First-principles data

Task: estimate the r²SCAN+D4 result for α-MnMoO4 (remark: in its own antiferromagnetic order).
Answer: magnetic moment 0.00 μB per atom

Q: What does rVV10 give for Ca4GdO(BO3)3 (space group Cm)?
A: The magnetic moment is 0.39 μB per atom.